Calculated properties

Compound & Symmetry & Case & Theory & Remark & Result \\
\hline
VCs2F4(100) slab & I4/mmm, No. 139 & d_slab = 4.2 Å & PET-OMat-S (machine-learned potential) & not the ground state & surface energy 0.30 J m-2 \\
SnHgCu2Te4 & I-42m, No. 121 & W atom occupying a Hg lattice site, 1/4 substitution & r2SCAN & doubtful: the moment doesn't fit the electron count, so bands are partly filled on this k-mesh & computed E_gap (HOMO-LUMO) 0.000 eV \\
GaAl2PAs2 & C2/m & - & MS0 & - & density of states N(E) averaged over approximately EF ± 0.4 eV 0.363 states/eV per atom \\
GaZnAgTe3(010) slab & Cm, No. 8 & d_slab = 8.7 Å & HSE06 & - & surface energy 0.21 J m-2 \\
MnB4(010) slab & Pnnm, No. 58 & d_slab = 13.3 Å & HSE06 & doubtful: it includes the strain energy of another functional's geometry & surface energy 4.09 J m-2 \\
RbK2I3 & Immm & - & HSE06 & - & electron effective mass 0.34 m_e \\
Al3In4P2As5 & Cm, No. 8 & neutral vacancy on the Al sublattice (next to 1 As and 3 P), supercell size: 56 atoms, reference: pure elements & r2SCAN+SOC & doubtful: it includes the strain energy of another functional's geometry & E_form 4.05 eV \\
GaWSrO5 & C2/c, No. 15 & Nb atom occupying a W lattice site, 1/4 substitution & r2SCAN & - & density of states N(E) averaged over approximately EF ± 0.4 eV 0.278 states/eV per atom \\